DFT results

Task: estimate the r2SCAN result for rhombohedral AuScO2 [R-3m, #166].
Answer: electronic permittivity by r2SCAN 6.62

Task: estimate the r2SCAN result for tetragonal CsCuMoSe4 [I-4, #82].
Answer: electronic permittivity by r2SCAN 6.49

Q: What does r2SCAN give for NaAlSe2 [I4/mcm]?
A: The electronic permittivity by r2SCAN is 5.08.

Q: What does r2SCAN give for monoclinic InTeI [P21/c, #14]?
A: The electronic permittivity by r2SCAN is 6.27.

Q: What does r2SCAN give for HfOS [P213]?
A: The electronic permittivity by r2SCAN is 6.56.

Task: estimate the r2SCAN result for hexagonal AcBr3 [P63/m, #176].
Answer: electronic permittivity by r2SCAN 3.76

Q: What does r2SCAN give for rhombohedral KBrO3 [R3m, #160]?
A: The electronic permittivity by r2SCAN is 2.76.

Q: What does r2SCAN give for monoclinic BaZnB2O5 [C2, #5]?
A: The electronic permittivity by r2SCAN is 2.87.

Task: estimate the r2SCAN result for CsSiPTe [C2].
Answer: electronic permittivity by r2SCAN 6.20

Task: estimate the r2SCAN result for hexagonal BiPO4 [P3121].
Answer: electronic permittivity by r2SCAN 3.41

Q: What does r2SCAN give for tetragonal La2Pd2O5 [P42/m, #84]?
A: The electronic permittivity by r2SCAN is 6.57.

Q: What does r2SCAN give for orthorhombic K4S3Cl2 [Pmn21, #31]?
A: The electronic permittivity by r2SCAN is 3.08.

Q: What does r2SCAN give for orthorhombic BaMgS2 [Cmc21, #36]?
A: The electronic permittivity by r2SCAN is 4.41.

Task: estimate the r2SCAN result for tetragonal RbSH [P4/nmm, #129].
Answer: electronic permittivity by r2SCAN 3.03

Task: estimate the r2SCAN result for tetragonal Na2BaSbH [P4/mmm, #123].
Answer: electronic permittivity by r2SCAN 8.03

Q: What does r2SCAN give for baddeleyite-type NbON [P21/c]?
A: The electronic permittivity by r2SCAN is 9.40.

Q: What does r2SCAN give for monoclinic Ag2GaSe2I [Cc, #9]?
A: The electronic permittivity by r2SCAN is 6.59.

Q: What does r2SCAN give for Rb2ZnTiO4 [I-4]?
A: The electronic permittivity by r2SCAN is 3.18.

Task: estimate the r2SCAN result for NaAlMo2O8 [P-3m1].
Answer: electronic permittivity by r2SCAN 3.14

Task: estimate the r2SCAN result for rhombohedral Th2COF2 [R3m, #160].
Answer: electronic permittivity by r2SCAN 5.62

Task: estimate the r2SCAN result for monoclinic RbLuSn2O6 [C2/m, #12].
Answer: electronic permittivity by r2SCAN 3.34

Task: estimate the r2SCAN result for LiAsH2 [C2].
Answer: electronic permittivity by r2SCAN 4.13

Q: What does r2SCAN give for hexagonal Ba3Ti3O6(BO3)2 [P-62m, #189]?
A: The electronic permittivity by r2SCAN is 4.59.

Task: estimate the r2SCAN result for rhombohedral PbZnF6 [R-3, #148].
Answer: electronic permittivity by r2SCAN 2.69